formula	space group	system	method	remark	energy of substitution [eV]
Sr2RuCo3Ge4	C222	substitutional Au impurity at the Co site (AuCo) (site 2 of 3), site fraction 1/9	PET-OMat-S (machine-learned potential)	-	0.2
FrAuCl3	I4/mmm	substitutional S impurity at the Cl site (SCl) (site 1 of 2), site fraction 1/24	HSE	doubtful: it includes the strain energy of another functional's geometry	2.4
Zr6FeGa2	P-62m	Ge substituting for Ga, 1 in 6	GGA-PBEsol	-	-0.7
Ni5Al3	Cmmm	substitutional Fe impurity at the Al site (FeAl) (next to 4 Al and 8 Ni), site fraction 1/12	r²SCAN	-	1.4
HfCu2	P6/mmm	Ag substituting for Cu, 1 in 24	vdW-DF2	doubtful: it includes the strain energy of another functional's geometry	0.6
Nb3In	P4/mmm	substitutional Sn impurity at the In site (SnIn), site fraction 1/8	SevenNet-0 (machine-learned potential)	-	-0.4
RbCuC2	P42/mmc	substitutional Ba impurity at the Rb site (BaRb), site fraction 1/8	HSE	doubtful: it includes the strain energy of another functional's geometry	-0.4
YPdAl5	P4/mmm	substitutional In impurity at the Pd site (InPd), site fraction 1/4	GGA-PBEsol	-	4.0
Y2ScZn	P4mm	substitutional Zr impurity at the Y site (ZrY) (next to 1 Sc, 8 Y and 4 Zn), site fraction 1/16	HSE	-	0.6
hexagonal delafossite YCuO2	-	substitutional Ge impurity at the Cu site (GeCu), site fraction 1/8	SevenNet-l3i5 (machine-learned potential)	-	0.1
CsRb2Ag3Bi2	R-3m	Hg substituting for Ag, 1 in 12	r²SCAN	doubtful: the k-mesh, or the interpolation on it, may be too coarse	0.3
Hf3Zr3In	P63/m	substitutional Sc impurity at the Zr site (ScZr), site fraction 1/12	PET-MAD-S 1.6 (machine-learned potential)	-	0.0
alpha-OsP4	P21/c	Mn substituting for Os, 1 in 6	r²SCAN	-	0.9
monoclinic gallium(III) sulfide	Cc	substitutional Au impurity at the Ga site (AuGa) (site 1 of 2), site fraction 1/24	GGA-PBEsol	-	3.1
RbNbCl6	R-3m	substitutional I impurity at the Cl site (ICl), site fraction 1/24	PET-OMat-S (machine-learned potential)	-	1.1
Hf4GaGeC2	P-6m2	substitutional Zr impurity at the Hf site (ZrHf) (site 2 of 2), site fraction 1/16	HSE	doubtful: it includes the strain energy of another functional's geometry	0.0
pyrite-type palladium pernitride	Pa-3	substitutional Sc impurity at the Pd site (ScPd), site fraction 1/8	MACE-MPA-0 (machine-learned potential)	-	-3.8
In7NP6	Cm	substitutional As impurity at the P site (AsP) (site 3 of 3), site fraction 1/12	r²SCAN	-	0.0
Co3Si	P63/mmc	substitutional Li impurity at the Co site (LiCo), site fraction 1/18	HSE	-	-0.4
chalcopyrite copper indium telluride	-	substitutional Al impurity at the In site (AlIn), site fraction 1/8	PET-OMAD-S (machine-learned potential)	-	-0.2
CaAg2In2	Fmmm	Sc substituting for Ca, 1 in 6	SOGGA11	doubtful: it includes the strain energy of another functional's geometry	0.8
NiAs-type AlAs	P6$_3$/mmc, No. 194	bromine-for-arsenic substitution, 1 out of 24	LDA	doubtful: it includes the strain energy of another functional's geometry	-0.9
Ag2Bi2O2SSe	P4mm	substitutional Cl impurity at the S site (ClS), site fraction 1/4	MACE-MPA-0+D3(BJ) (machine-learned potential)	-	-0.6
SrPdGe3	I4mm	substitutional Cd impurity at the Pd site (CdPd), site fraction 1/5	r²SCAN	-	1.6